First-principles data

With HISS, we obtain for CaZn₃Ga [I4mm] an average DOS within approximately ±0.2 eV of the Fermi level of 0.334 states/eV per atom.